Relaxed structures from a DFT study of Ir on Zr's site at the prismatic ⟨a⟩ edge dislocation in Zr (P63/mmc)

They can include metastable forms and reference structures, such as a clean host or a free molecule. Learned potentials proposed many of the starting structures, and made any amorphous part.

The defect in the dipole's cell (IrZr647), relaxed in PBEsol with the first 418 atoms held:
648
Lattice="42.8226 0 0 1.4974 33.2304 0 0 0 10.2462" pbc="T T T"
Zr 25.672 1.623 0.001
Zr 22.397 1.718 0.001
Zr 38.797 1.658 0.001
Zr 19.105 1.843 0.001
Zr 42.098 1.768 0.001
Zr 2.595 1.905 0.001
Zr 5.899 1.98 0.001
Zr 9.207 1.999 0
Zr 12.515 1.992 0
Zr 15.815 1.95 0.001
Zr 27.325 4.314 0.002
Zr 30.59 4.271 0.002
Zr 33.858 4.281 0.002
Zr 37.131 4.336 0.002
Zr 24.057 4.397 0.002
Zr 40.414 4.427 0.001
Zr 20.778 4.509 0.001
Zr 0.894 4.551 0.001
Zr 17.471 4.646 0.001
Zr 4.231 4.682 0.001
Zr 7.544 4.727 0
Zr 10.853 4.735 0
Zr 14.162 4.714 0.001
Zr 28.981 7.032 0.002
Zr 32.212 7.011 0.002
Zr 35.45 7.041 0.002
Zr 25.745 7.098 0.002
Zr 38.702 7.116 0.001
Zr 22.488 7.199 0.002
Zr 41.988 7.227 0.001
Zr 19.185 7.325 0.002
Zr 2.51 7.369 0
Zr 5.886 7.537 -0.001
Zr 15.815 7.493 0.002
Zr 9.193 7.571 0
Zr 12.492 7.559 0
Zr 27.467 9.833 0.002
Zr 30.615 9.784 0.002
Zr 33.768 9.786 0.002
Zr 36.917 9.84 0.002
Zr 24.33 9.92 0.002
Zr 40.05 9.937 0.001
Zr 21.213 10.041 0.002
Zr 43.151 10.082 0
Zr 18.153 10.219 0.001
Zr 3.355 10.304 0
Zr 6.324 10.525 0
Zr 15.158 10.459 0
Zr 9.267 10.57 -0.001
Zr 12.204 10.558 0.001
Zr 25.98 12.685 0.002
Zr 22.896 12.801 0.002
Zr 41.447 12.831 0.001
Zr 1.659 13.036 0
Zr 19.847 12.976 0.001
Zr 4.687 13.236 0
Zr 16.818 13.181 0.001
Zr 7.727 13.33 0
Zr 10.751 13.344 0
Zr 13.777 13.309 0.001
Zr 21.46 15.733 0.001
Zr 18.414 15.911 0.001
Zr 3.085 15.954 0
Zr 15.351 16.044 0
Zr 6.154 16.076 0
Zr 9.221 16.135 0
Zr 12.281 16.124 0
Zr 19.999 18.65 0.001
Zr 4.565 18.797 0
Zr 16.923 18.771 0
Zr 7.654 18.88 0
Zr 10.747 18.906 0
Zr 13.839 18.861 0
Zr 18.519 21.497 0
Zr 6.061 21.604 0
Zr 12.302 21.647 0
Zr 15.416 21.59 0
Zr 9.18 21.653 0
Zr 20.145 24.205 0
Zr 4.434 24.31 0.001
Zr 17.028 24.303 0
Zr 7.579 24.374 0
Zr 10.735 24.395 0
Zr 13.888 24.37 0
Zr 18.805 26.991 0
Zr 5.873 27.066 0.001
Zr 9.109 27.109 0
Zr 12.341 27.111 0
Zr 15.57 27.069 0
Zr 20.538 29.638 0
Zr 4.163 29.723 0.001
Zr 17.263 29.738 0
Zr 7.441 29.791 0
Zr 10.717 29.817 0
Zr 13.992 29.8 0
Zr 22.217 32.285 0.001
Zr 2.478 32.367 0.001
Zr 18.929 32.405 0.001
Zr 5.774 32.464 0.001
Zr 9.064 32.509 0
Zr 12.359 32.514 0
Zr 15.648 32.483 0.001
Zr 24.01 0.812 2.562
Zr 20.722 0.927 2.562
Zr 40.465 0.885 2.563
Zr 0.959 1.019 2.562
Zr 17.437 1.04 2.562
Zr 4.252 1.104 2.562
Zr 7.548 1.144 2.562
Zr 10.858 1.146 2.562
Zr 14.158 1.115 2.562
Zr 28.945 3.427 2.563
Zr 32.221 3.416 2.563
Zr 35.497 3.45 2.563
Zr 25.674 3.481 2.563
Zr 38.778 3.525 2.563
Zr 22.4 3.577 2.563
Zr 42.074 3.641 2.563
Zr 19.111 3.702 2.562
Zr 2.565 3.772 2.562
Zr 5.868 3.815 2.562
Zr 9.192 3.811 2.562
Zr 12.52 3.81 2.562
Zr 15.829 3.793 2.562
Zr 30.59 6.118 2.563
Zr 33.822 6.127 2.563
Zr 24.126 6.227 2.563
Zr 27.36 6.154 2.563
Zr 37.06 6.177 2.563
Zr 20.871 6.325 2.563
Zr 40.314 6.259 2.563
Zr 0.78 6.364 2.562
Zr 4.149 6.444 2.561
Zr 7.514 6.436 2.561
Zr 10.855 6.436 2.562
Zr 14.204 6.439 2.563
Zr 17.565 6.43 2.563
Zr 32.183 8.837 2.564
Zr 25.886 8.916 2.563
Zr 29.029 8.854 2.564
Zr 35.339 8.866 2.564
Zr 38.481 8.937 2.563
Zr 22.765 9.011 2.563
Zr 41.598 9.038 2.562
Zr 19.672 9.122 2.563
Zr 1.852 9.156 2.561
Zr 7.788 9.242 2.561
Zr 10.742 9.245 2.56
Zr 13.693 9.245 2.559
Zr 4.849 9.253 2.56
Zr 16.643 9.253 2.563
Zr 27.494 11.63 2.563
Zr 24.39 11.719 2.563
Zr 39.957 11.738 2.563
Zr 21.299 11.835 2.563
Zr 43.042 11.869 2.562
Zr 3.256 12.031 2.561
Zr 18.245 11.991 2.562
Zr 6.252 12.135 2.561
Zr 9.245 12.12 2.561
Zr 12.247 12.128 2.562
Zr 15.234 12.129 2.562
Zr 22.905 14.56 2.562
Zr 19.847 14.716 2.562
Zr 1.649 14.751 2.562
Zr 4.686 14.91 2.562
Zr 16.806 14.877 2.562
Zr 7.721 14.977 2.562
Zr 10.741 14.984 2.562
Zr 13.764 14.97 2.562
Zr 21.44 17.472 2.562
Zr 18.396 17.64 2.562
Zr 3.083 17.668 2.562
Zr 6.146 17.778 2.561
Zr 9.209 17.829 2.561
Zr 12.265 17.821 2.561
Zr 15.333 17.754 2.562
Zr 20.008 20.408 2.561
Zr 16.929 20.532 2.562
Zr 4.534 20.555 2.562
Zr 7.631 20.631 2.562
Zr 13.832 20.615 2.561
Zr 10.731 20.654 2.562
Zr 18.584 23.295 2.561
Zr 6 23.404 2.562
Zr 12.303 23.443 2.561
Zr 15.45 23.387 2.561
Zr 9.15 23.45 2.561
Zr 20.449 26.014 2.561
Zr 4.234 26.131 2.562
Zr 17.187 26.119 2.561
Zr 7.483 26.199 2.562
Zr 10.718 26.221 2.562
Zr 13.95 26.192 2.561
Zr 22.161 28.705 2.562
Zr 2.528 28.824 2.562
Zr 18.88 28.819 2.561
Zr 5.808 28.908 2.562
Zr 15.611 28.906 2.561
Zr 9.079 28.956 2.562
Zr 12.346 28.957 2.561
Zr 23.836 31.37 2.562
Zr 20.542 31.496 2.562
Zr 43.67 31.486 2.562
Zr 4.143 31.59 2.562
Zr 17.265 31.596 2.562
Zr 7.425 31.656 2.562
Zr 10.708 31.683 2.562
Zr 13.991 31.662 2.562
Zr 25.672 1.623 5.125
Zr 22.397 1.718 5.124
Zr 38.797 1.658 5.125
Zr 19.105 1.843 5.124
Zr 42.098 1.768 5.124
Zr 2.595 1.905 5.124
Zr 5.899 1.98 5.124
Zr 9.207 1.999 5.123
Zr 12.515 1.992 5.123
Zr 15.815 1.95 5.124
Zr 27.325 4.314 5.125
Zr 30.59 4.271 5.125
Zr 33.857 4.28 5.125
Zr 37.131 4.336 5.125
Zr 24.057 4.397 5.125
Zr 40.414 4.427 5.124
Zr 20.778 4.509 5.124
Zr 0.894 4.551 5.124
Zr 17.471 4.646 5.124
Zr 4.231 4.682 5.124
Zr 7.544 4.728 5.123
Zr 10.853 4.735 5.123
Zr 14.162 4.714 5.124
Zr 28.981 7.032 5.125
Zr 32.212 7.011 5.125
Zr 35.45 7.041 5.125
Zr 25.745 7.098 5.125
Zr 38.702 7.116 5.125
Zr 22.489 7.199 5.125
Zr 41.988 7.227 5.124
Zr 19.185 7.325 5.125
Zr 2.51 7.369 5.123
Zr 5.886 7.537 5.122
Zr 15.815 7.493 5.125
Zr 9.193 7.571 5.123
Zr 12.492 7.559 5.123
Zr 27.467 9.833 5.125
Zr 30.615 9.784 5.125
Zr 33.768 9.786 5.125
Zr 36.917 9.84 5.125
Zr 24.33 9.92 5.125
Zr 40.05 9.937 5.124
Zr 21.213 10.041 5.125
Zr 43.151 10.082 5.123
Zr 18.153 10.219 5.124
Zr 3.355 10.304 5.123
Zr 6.324 10.525 5.123
Zr 15.158 10.459 5.123
Zr 9.267 10.57 5.123
Zr 12.204 10.558 5.124
Zr 25.98 12.685 5.125
Zr 22.896 12.801 5.125
Zr 41.447 12.831 5.124
Zr 1.659 13.036 5.123
Zr 19.847 12.975 5.125
Zr 4.687 13.236 5.123
Zr 16.818 13.181 5.124
Zr 7.727 13.33 5.123
Zr 10.75 13.344 5.123
Zr 13.776 13.309 5.124
Zr 21.46 15.733 5.124
Zr 18.414 15.911 5.124
Zr 3.085 15.954 5.123
Zr 15.351 16.044 5.124
Zr 6.154 16.076 5.123
Zr 9.221 16.135 5.123
Zr 12.281 16.124 5.123
Zr 19.999 18.65 5.124
Zr 4.565 18.797 5.123
Zr 16.923 18.771 5.124
Zr 7.654 18.88 5.123
Zr 10.747 18.906 5.123
Zr 13.839 18.861 5.123
Zr 18.519 21.497 5.123
Zr 6.061 21.604 5.123
Zr 12.302 21.647 5.123
Zr 15.416 21.59 5.123
Zr 9.18 21.653 5.123
Zr 20.145 24.205 5.123
Zr 4.434 24.31 5.124
Zr 17.028 24.303 5.123
Zr 7.579 24.374 5.123
Zr 10.735 24.395 5.123
Zr 13.888 24.37 5.123
Zr 18.805 26.991 5.123
Zr 5.873 27.066 5.124
Zr 9.109 27.109 5.123
Zr 12.341 27.111 5.123
Zr 15.57 27.069 5.123
Zr 20.538 29.638 5.123
Zr 4.163 29.723 5.124
Zr 17.263 29.738 5.123
Zr 7.441 29.791 5.123
Zr 10.717 29.817 5.123
Zr 13.992 29.8 5.123
Zr 22.217 32.285 5.124
Zr 2.478 32.367 5.124
Zr 18.929 32.405 5.124
Zr 5.774 32.464 5.124
Zr 9.064 32.509 5.124
Zr 12.359 32.514 5.123
Zr 15.648 32.483 5.124
Zr 24.01 0.812 7.685
Zr 20.722 0.927 7.685
Zr 40.465 0.885 7.686
Zr 0.959 1.019 7.685
Zr 17.437 1.04 7.685
Zr 4.252 1.104 7.685
Zr 7.547 1.144 7.685
Zr 10.857 1.146 7.685
Zr 14.158 1.115 7.685
Zr 28.945 3.427 7.686
Zr 32.221 3.416 7.686
Zr 35.497 3.45 7.686
Zr 25.674 3.481 7.686
Zr 38.778 3.526 7.686
Zr 22.4 3.577 7.686
Zr 42.074 3.641 7.686
Zr 19.111 3.702 7.685
Zr 2.565 3.772 7.686
Zr 5.868 3.815 7.685
Zr 9.192 3.811 7.685
Zr 12.52 3.81 7.685
Zr 15.829 3.793 7.685
Zr 30.59 6.118 7.686
Zr 33.822 6.127 7.686
Zr 24.126 6.227 7.686
Zr 27.36 6.154 7.686
Zr 37.06 6.177 7.686
Zr 20.871 6.325 7.686
Zr 40.314 6.259 7.686
Zr 0.78 6.364 7.685
Zr 4.149 6.444 7.684
Zr 7.513 6.436 7.684
Zr 10.855 6.436 7.685
Zr 14.203 6.439 7.686
Zr 17.565 6.43 7.686
Zr 32.183 8.837 7.687
Zr 25.886 8.916 7.686
Zr 29.029 8.854 7.687
Zr 35.339 8.866 7.687
Zr 38.481 8.937 7.686
Zr 22.765 9.011 7.686
Zr 41.598 9.038 7.685
Zr 19.672 9.122 7.686
Zr 1.852 9.156 7.684
Zr 7.788 9.242 7.684
Zr 10.742 9.245 7.683
Zr 13.693 9.245 7.682
Zr 4.849 9.253 7.683
Zr 16.643 9.253 7.686
Zr 27.495 11.63 7.686
Zr 24.39 11.719 7.686
Zr 39.957 11.738 7.686
Zr 21.299 11.835 7.686
Zr 43.042 11.869 7.685
Zr 3.256 12.031 7.684
Zr 18.245 11.991 7.685
Zr 6.252 12.135 7.684
Zr 9.245 12.12 7.684
Zr 12.247 12.129 7.685
Zr 15.234 12.129 7.685
Zr 22.905 14.56 7.686
Zr 19.847 14.716 7.685
Zr 1.649 14.751 7.685
Zr 4.686 14.91 7.685
Zr 16.806 14.877 7.685
Zr 7.721 14.977 7.685
Zr 10.741 14.984 7.685
Zr 13.764 14.969 7.685
Zr 21.44 17.472 7.685
Zr 18.396 17.64 7.685
Zr 3.083 17.668 7.685
Zr 6.146 17.778 7.684
Zr 9.209 17.829 7.684
Zr 12.265 17.821 7.684
Zr 15.333 17.754 7.685
Zr 20.008 20.408 7.684
Zr 16.929 20.532 7.684
Zr 4.534 20.555 7.685
Zr 7.631 20.631 7.685
Zr 13.832 20.615 7.684
Zr 10.731 20.654 7.685
Zr 18.584 23.295 7.684
Zr 6 23.404 7.685
Zr 12.303 23.443 7.684
Zr 15.45 23.387 7.684
Zr 9.15 23.45 7.684
Zr 20.449 26.014 7.684
Zr 4.234 26.131 7.685
Zr 17.187 26.119 7.684
Zr 7.483 26.199 7.685
Zr 10.719 26.221 7.684
Zr 13.95 26.192 7.684
Zr 22.161 28.705 7.685
Zr 2.528 28.824 7.685
Zr 18.88 28.819 7.685
Zr 5.808 28.908 7.685
Zr 15.611 28.906 7.684
Zr 9.079 28.956 7.684
Zr 12.346 28.957 7.685
Zr 23.836 31.37 7.685
Zr 20.542 31.496 7.685
Zr 43.67 31.486 7.686
Zr 4.143 31.59 7.685
Zr 17.265 31.596 7.685
Zr 7.425 31.656 7.685
Zr 10.708 31.683 7.685
Zr 13.991 31.662 7.685
Zr 32.231 1.545 -0.001
Zr 28.947 1.56 0.002
Zr 35.512 1.581 0.002
Zr 29.076 12.608 0.001
Zr 32.176 12.569 0.001
Zr 35.281 12.602 0.001
Zr 38.374 12.695 0.002
Zr 27.571 15.465 0.003
Zr 24.505 15.571 0.003
Zr 39.819 15.589 0.004
Zr 42.862 15.772 0.003
Zr 29.142 18.238 0.011
Zr 35.162 18.231 0.001
Zr 26.094 18.335 -0.001
Zr 38.212 18.33 0.017
Zr 23.054 18.494 -0.001
Zr 21.608 21.377 0.001
Zr 42.682 21.391 0.003
Zr 2.953 21.514 0.002
Zr 26.306 23.959 0.015
Zr 23.257 24.092 0.001
Zr 41.006 24.095 0.015
Zr 1.292 24.212 0
Zr 25.358 26.781 0.003
Zr 32.08 26.762 0.013
Zr 35.422 26.765 0.021
Zr 22.058 26.888 0.002
Zr 42.168 26.88 0.012
Zr 2.624 26.985 0.003
Zr 27.101 29.427 0
Zr 30.418 29.396 0.01
Zr 37.074 29.395 0.008
Zr 23.822 29.512 0
Zr 43.695 29.612 0.001
Zr 28.783 32.099 0.002
Zr 32.083 32.073 0
Zr 35.392 32.081 0.002
Zr 38.683 32.13 0.001
Zr 25.5 32.178 0
Zr 41.982 32.232 0.002
Zr 29.27 23.962 0.072
Zr 37.978 23.96 0.073
Zr 33.656 21.271 0.268
Zr 27.291 0.739 2.563
Zr 30.585 0.714 2.562
Zr 33.873 0.724 2.563
Zr 37.165 0.779 2.563
Zr 30.608 11.58 2.563
Zr 33.733 11.583 2.563
Zr 36.853 11.641 2.563
Zr 32.16 14.318 2.563
Zr 29.07 14.367 2.563
Zr 35.256 14.356 2.563
Zr 25.985 14.45 2.563
Zr 38.341 14.459 2.563
Zr 41.418 14.586 2.563
Zr 30.63 17.097 2.563
Zr 33.683 17.078 2.563
Zr 27.557 17.192 2.562
Zr 36.747 17.171 2.562
Zr 24.492 17.311 2.562
Zr 39.817 17.327 2.563
Zr 42.859 17.508 2.562
Zr 32.119 19.841 2.562
Zr 29.145 19.939 2.562
Zr 35.207 19.876 2.563
Zr 26.106 20.048 2.562
Zr 38.193 20.077 2.563
Zr 23.069 20.237 2.561
Zr 41.213 20.249 2.563
Zr 1.445 20.433 2.563
Zr 30.992 22.666 2.562
Zr 36.224 22.748 2.563
Zr 27.841 22.751 2.562
Ir 33.604 22.874 2.564
Zr 39.446 22.943 2.564
Zr 24.794 22.99 2.561
Zr 21.714 23.17 2.561
Zr 42.538 23.181 2.563
Zr 2.846 23.316 2.562
Zr 33.73 25.558 2.563
Zr 27.117 25.73 2.561
Zr 30.373 25.728 2.563
Zr 37.109 25.781 2.563
Zr 23.747 25.887 2.561
Zr 40.42 25.887 2.563
Zr 43.778 26.023 2.562
Zr 28.76 28.526 2.562
Zr 32.111 28.493 2.563
Zr 35.37 28.511 2.563
Zr 25.461 28.576 2.562
Zr 38.732 28.573 2.562
Zr 42.054 28.712 2.563
Zr 30.433 31.235 2.563
Zr 33.734 31.225 2.563
Zr 27.121 31.276 2.562
Zr 37.038 31.256 2.563
Zr 40.349 31.349 2.562
Zr 33.655 21.27 4.858
Zr 32.23 1.545 5.127
Zr 28.947 1.559 5.124
Zr 35.512 1.581 5.124
Zr 29.076 12.608 5.125
Zr 32.176 12.569 5.125
Zr 35.28 12.602 5.125
Zr 38.374 12.695 5.125
Zr 30.643 15.4 5.13
Zr 33.695 15.382 5.128
Zr 27.571 15.465 5.123
Zr 36.756 15.462 5.128
Zr 24.505 15.571 5.123
Zr 39.819 15.589 5.122
Zr 42.862 15.772 5.122
Zr 29.142 18.238 5.114
Zr 32.178 18.221 5.128
Zr 35.163 18.23 5.125
Zr 26.094 18.334 5.125
Zr 38.211 18.33 5.109
Zr 23.054 18.494 5.126
Zr 41.252 18.509 5.128
Zr 1.487 18.679 5.127
Zr 30.664 21.046 5.13
Zr 27.68 21.075 5.136
Zr 36.633 21.055 5.128
Zr 24.663 21.224 5.125
Zr 39.631 21.219 5.15
Zr 21.607 21.376 5.122
Zr 42.681 21.391 5.123
Zr 2.953 21.514 5.123
Zr 26.306 23.959 5.109
Zr 29.27 23.961 5.056
Zr 37.978 23.961 5.055
Zr 23.257 24.092 5.122
Zr 41.007 24.095 5.112
Zr 1.292 24.212 5.126
Zr 25.358 26.781 5.121
Zr 28.71 26.775 5.131
Zr 32.081 26.762 5.112
Zr 35.423 26.765 5.105
Zr 38.821 26.774 5.141
Zr 22.058 26.888 5.122
Zr 42.168 26.88 5.114
Zr 2.624 26.985 5.121
Zr 27.101 29.427 5.125
Zr 30.419 29.396 5.115
Zr 33.749 29.405 5.138
Zr 37.075 29.395 5.117
Zr 23.822 29.512 5.125
Zr 40.382 29.474 5.128
Zr 43.695 29.612 5.124
Zr 28.783 32.099 5.123
Zr 32.083 32.073 5.125
Zr 35.392 32.081 5.124
Zr 38.683 32.13 5.124
Zr 25.5 32.178 5.124
Zr 41.983 32.232 5.124
Zr 32.159 23.97 5.153
Zr 35.11 23.99 5.232
Zr 27.292 0.735 7.686
Zr 30.578 0.709 7.686
Zr 33.88 0.72 7.686
Zr 37.164 0.777 7.686
Zr 30.608 11.58 7.686
Zr 33.733 11.582 7.686
Zr 36.853 11.64 7.686
Zr 32.155 14.318 7.686
Zr 29.064 14.37 7.686
Zr 35.262 14.356 7.686
Zr 25.982 14.451 7.686
Zr 38.347 14.459 7.686
Zr 41.42 14.584 7.686
Zr 30.625 17.119 7.686
Zr 33.685 17.104 7.686
Zr 27.561 17.183 7.686
Zr 36.752 17.187 7.686
Zr 24.492 17.305 7.685
Zr 39.811 17.31 7.686
Zr 42.86 17.497 7.685
Zr 29.157 19.915 7.685
Zr 32.211 19.896 7.685
Zr 35.126 19.9 7.686
Zr 26.096 20.046 7.685
Zr 38.19 20.012 7.686
Zr 23.065 20.244 7.684
Zr 41.234 20.251 7.686
Zr 1.45 20.442 7.686
Zr 30.692 22.649 7.685
Zr 33.629 22.638 7.686
Zr 36.59 22.69 7.685
Zr 27.78 22.784 7.685
Zr 24.793 23.007 7.684
Zr 39.493 23.037 7.686
Zr 21.712 23.169 7.684
Zr 42.541 23.19 7.686
Zr 2.852 23.315 7.686
Zr 30.434 25.632 7.685
Zr 27.093 25.731 7.684
Zr 33.727 25.684 7.686
Zr 37.041 25.661 7.686
Zr 23.738 25.895 7.684
Zr 40.5 25.906 7.686
Zr 43.79 26.034 7.685
Zr 28.772 28.503 7.685
Zr 32.062 28.478 7.686
Zr 35.417 28.491 7.686
Zr 25.465 28.567 7.685
Zr 38.719 28.561 7.686
Zr 42.058 28.705 7.686
Zr 30.423 31.22 7.686
Zr 33.735 31.231 7.686
Zr 37.043 31.245 7.686
Zr 27.124 31.27 7.685
Zr 40.349 31.348 7.686
Zr 35.111 23.989 10.141
Zr 30.643 15.4 10.242
Zr 33.695 15.382 10.244
Zr 36.755 15.462 10.243
Zr 32.177 18.221 10.243
Zr 41.252 18.509 10.243
Zr 1.487 18.679 10.244
Zr 30.664 21.046 10.241
Zr 27.68 21.076 10.234
Zr 36.633 21.055 10.244
Zr 24.663 21.224 10.245
Zr 39.631 21.219 10.223
Zr 32.159 23.97 10.219
Zr 28.709 26.776 10.239
Zr 38.822 26.774 10.231
Zr 33.749 29.404 10.234
Zr 40.381 29.475 10.244
